DFT results

According to r2SCAN+rVV10, AlGeS (R-3m) has a shear modulus of 26.0 GPa, a Young's modulus of 64.6 GPa, a Poisson ratio of 0.24, a density of 3.29 g/cm³, a hydrostatic bulk modulus of 35.5 GPa and a universal anisotropy index of 2.1.
According to DFT (r2SCAN), Ag2TiI6O18 (R-3) has a shear modulus of 16.6 GPa, a Young's modulus of 43.1 GPa, a Poisson ratio of 0.30, a density of 5.58 g/cm³, a hydrostatic bulk modulus of 34.7 GPa and a universal anisotropy index of 4.4.
At the DFT (r2SCAN) level, Sr3La(CN2)2F5 (Cm) shows a shear modulus of 31.3 GPa, a Young's modulus of 83.4 GPa, a Poisson ratio of 0.33, a density of 4.44 g/cm³, a hydrostatic bulk modulus of 82.3 GPa and a universal anisotropy index of 0.45.
At the DFT (r2SCAN) level, Yb3Ir3Ga8 (Immm) shows a shear modulus of 53.3 GPa, a Young's modulus of 135 GPa, a Poisson ratio of 0.27, a density of 11 g/cm³, a hydrostatic bulk modulus of 96.7 GPa and a universal anisotropy index of 0.25.
According to DFT (r2SCAN), Ag2AlAsS4 (P1) has a shear modulus of 10.8 GPa, a Young's modulus of 28.7 GPa, a Poisson ratio of 0.32, a density of 4.09 g/cm³, a hydrostatic bulk modulus of 23.2 GPa and a universal anisotropy index of 2.2.
According to DFT (r2SCAN), Fe3Ir13 (Amm2) has a shear modulus of 183 GPa, a Young's modulus of 461 GPa, a Poisson ratio of 0.26, a density of 19.9 g/cm³, a hydrostatic bulk modulus of 320 GPa and a universal anisotropy index of 0.44.
At the DFT (r2SCAN) level, Ca2Rh3P3 (Pmmn) shows a shear modulus of 69.7 GPa, a Young's modulus of 178 GPa, a Poisson ratio of 0.28, a density of 5.98 g/cm³, a hydrostatic bulk modulus of 133 GPa and a universal anisotropy index of 0.17.
At the DFT (r2SCAN) level, YPt6Sn (P4/mmm) shows a shear modulus of 66.7 GPa, a Young's modulus of 180 GPa, a Poisson ratio of 0.35, a density of 17.1 g/cm³, a hydrostatic bulk modulus of 202 GPa and a universal anisotropy index of 0.48.
According to r2SCAN+rVV10, C12H13N3S (P-1) has a shear modulus of 3.8 GPa, a Young's modulus of 10.4 GPa, a Poisson ratio of 0.36, a density of 1.40 g/cm³, a hydrostatic bulk modulus of 11.8 GPa and a universal anisotropy index of 7.3.
At the r2SCAN+U level, BiFeVO5 (P-1) shows a shear modulus of 32.0 GPa, a Young's modulus of 81.0 GPa, a Poisson ratio of 0.27, a density of 5.94 g/cm³, a hydrostatic bulk modulus of 54.9 GPa and a universal anisotropy index of 1.9.
At the DFT (r2SCAN) level, Sr5Nb4O15 (P-3m1) shows a shear modulus of 57.3 GPa, a Young's modulus of 150 GPa, a Poisson ratio of 0.31, a density of 5.45 g/cm³, a hydrostatic bulk modulus of 132 GPa and a universal anisotropy index of 0.88. When Sr5Nb4O15 (phase not stated) is measured, the density is 5.49 g/cm³ (from XRD lattice parameters).
At the r2SCAN+rVV10 level, CsCeCuS3 (Cmcm) shows a shear modulus of 23.4 GPa, a Young's modulus of 58.0 GPa, a Poisson ratio of 0.24, a density of 4.55 g/cm³, a hydrostatic bulk modulus of 34.6 GPa and a universal anisotropy index of 1.0.